According to DFT-r2SCAN, D024 ZrPd3 (P63/mmc, hexagonal) has a shear modulus of 85.1 GPa, a Young's modulus of 222 GPa, a Poisson ratio of 0.30, a density of 10.7 g/cm³, a hydrostatic bulk modulus of 187 GPa and a universal anisotropy index of 0.09.
According to DFT-r2SCAN, CsK2Tl3F6 (C2/m, monoclinic) has an energy above hull of 34 meV/atom, a cohesive energy of 3.52 eV/atom, a density of 5.94 g/cm³ and a formation energy with spin-orbit coupling of -2.316 eV/atom.
At the DFT-r2SCAN level, Ta2WRu5B2 (P4/mbm, tetragonal) shows an absorption of a small sphere in water (400 to 700 nm) of 5.6 μm²/μm³ and an absorption of a small sphere in water (700 to 1350 nm) of 2.8 μm²/μm³.
According to DFT-r2SCAN, MgPdInSn (P3m1, trigonal) has a unscreened plasma energy of free electrons of 5.68 eV, a least unscreened plasma energy over polarisations of 5.07 eV, a lowest plasmon of 12.63 eV, a plasmonic quality −ε1/ε2 at 633 nm of 0.33, a sunlight absorbed by an opaque piece of 35 % and a daylight through a 10 nm film of 16 %.
At the DFT-r2SCAN level, AuCrSe2 (R-3m, rhombohedral) shows a distance to the next valence band of its spin of 0.00 eV.
According to DFT-r2SCAN, Pd4AgSn (C2/m, monoclinic) has a bulk modulus of 155 GPa.
According to DFT-r2SCAN, La2MgNi3Sb4 (P-4m2, tetragonal) has an absorption of a small sphere in water (400 to 700 nm) of 15 μm²/μm³ and an absorption of a small sphere in water (700 to 1350 nm) of 5.8 μm²/μm³.
According to DFT-r2SCAN, Hf2ZnSi (P21/m, monoclinic) has a field gradient Vzz (Zn) of 3.07 ×10²¹ V/m², a field gradient's asymmetry (Zn) of 0.42, a quadrupole coupling size (Zn) of 9.05 MHz, a highest NQR line (Zn) of 2.63 MHz, a field gradient Vzz (Si) of 0.63 ×10²¹ V/m² and a field gradient's asymmetry (Si) of 0.77.
According to DFT-r2SCAN, CaRu2GeSi (I4mm, tetragonal) has an electrons per atom (filled shells, Si 3p) of 2.8 and a band centre from the Fermi level (filled shells, Si 3p) of -3.42 eV.
At the DFT-r2SCAN level, SrTaO3 (Imma, orthorhombic) shows a mean Bader charge (Sr) of 1.62 e, a mean Bader charge (Ta) of 2.59 e and a mean Bader charge (O) of -1.40 e.
According to DFT-HSE06, Sb2OSe2 (Cmc21, orthorhombic) has a calculated band gap of 0.8 eV.
According to r2SCAN+U+rVV10, Pb3VCl8 (C222, orthorhombic) has a calculated band gap of 1.9 eV.
According to DFT-r2SCAN, LaZnAsN (R3m, rhombohedral) has a volume of 21 Å³ per atom.
At the DFT-r2SCAN level, AuSb(PO4)2 (C2/m) shows a gap slope with pressure of -70.4 meV/GPa, a calculated gap slope with log volume of 1.68 eV, a calculated least direct gap slope with log volume of 0.02 eV and a hydrostatic bulk modulus of 23.9 GPa.
According to DFT-r2SCAN, Ti4AuC2Bi (P-6m2) has an interband ε2 (3 eV) of 13 and an interband ε2 (5 eV) of 13.
According to DFT-r2SCAN, Ca2Ir4ZnSi3 (P-4m2) has a colour CIELAB (L*) of 79, a colour CIELAB (a*) of 0.00, a colour CIELAB (b*) of 1 and a colour CIELAB (C*) of 1.
According to r2SCAN+rVV10, MnAl2Te4 (I-42m, tetragonal) has a volume of 31 Å³ per atom.
At the r2SCAN+U level, 3R-CuCrO2 shows a mean Bader charge (Cu) of 0.60 e, a mean Bader charge (Cr) of 1.85 e and a mean Bader charge (O) of -1.22 e.
According to DFT-r2SCAN, VPd3Au2 (Cmmm, orthorhombic) has a sizes of spin moments (with spin-orbit coupling, V) of 1.76 μB.
According to DFT-r2SCAN, Ra2AcSbO6 (R-3, rhombohedral) has a volume of 17 Å³ per atom.
At the DFT-r2SCAN level, RbCr3Se3 (P63/m, hexagonal) shows an electrons per atom (filled shells, Rb 4p) of 6.0, a band centre from the valence band top (filled shells, Rb 4p) of -11.46 eV, an electrons per atom (filled shells, Cr 3d) of 4.9, a band centre from the valence band top (filled shells, Cr 3d) of -1.63 eV, an electrons per atom (filled shells, Se 4p) of 4.8 and a band centre from the valence band top (filled shells, Se 4p) of -3.15 eV.
At the r2SCAN+U level, NiPtO4 (I41md, tetragonal) shows a nearest neighbours (Ni–O) of 1.91 Å and a nearest neighbours (Pt–O) of 1.93 Å.
According to r2SCAN shifted to the HSE06 gap, SrMgAsF (P4/nmm, tetragonal) has a refractive index at long wavelengths of 2.44, an electronic permittivity of 5.95, a refractive index at 589 nm of 2.65, a birefringence at long wavelengths of 0.109, a birefringence at 589 nm of 0.166 and an onset of direct absorption at 1 per μm of 2.93 eV.
At the DFT-r2SCAN level, Nb3MoGa2C2 (P3m1, trigonal) shows a bulk modulus of 193 GPa.
According to DFT-r2SCAN, CaEu4F10 (Immm, orthorhombic) has a volume of 16 Å³ per atom.
At the DFT-r2SCAN level, YPd2B2C (I4/mmm, tetragonal) shows a permittivity at 633 nm (ε1) of 2.6 and a permittivity at 633 nm (ε2) of 8.6.
According to DFT-r2SCAN, Co21B6Sb2 (Fm-3m) has a colour CIELAB (L*) of 79, a colour CIELAB (a*) of 0.00, a colour CIELAB (b*) of 3 and a colour CIELAB (C*) of 3.
At the DFT-r2SCAN level, Bi2CdO4 (I41/amd, tetragonal) shows an electrons per atom (filled shells, O 2p) of 5.1 and a band centre from the valence band top (filled shells, O 2p) of -1.89 eV.
According to r2SCAN+U+rVV10, CsBaMn2I8 (P-3) has a states at Fermi level with spin-orbit coupling of 0.48 per eV per atom.
According to DFT-r2SCAN, NiCo2Te4 (Fd-3m, cubic) has a shear modulus of 43.8 GPa, a Young's modulus of 113 GPa, a Poisson ratio of 0.29, a density of 7.78 g/cm³, a hydrostatic bulk modulus of 91.4 GPa and a universal anisotropy index of 0.03.
At the r2SCAN+U level, CuFe2F8·2H2O (C2/c, monoclinic) shows a density of 3.28 g/cm³.
According to DFT-r2SCAN, Hf4InSn (Cmmm) has an electrons per atom (filled shells, Hf 5d) of 3.0, a band centre from the Fermi level (filled shells, Hf 5d) of -1.83 eV, an electrons per atom (filled shells, In 5s) of 1.1, a band centre from the Fermi level (filled shells, In 5s) of -6.31 eV, an electrons per atom (filled shells, In 5p) of 2.3 and a band centre from the Fermi level (filled shells, In 5p) of -3.38 eV.